compound	space group	theory	E_f [eV atom⁻¹]
C9H19O4PSi	P21	r2SCAN+rVV10	-0.37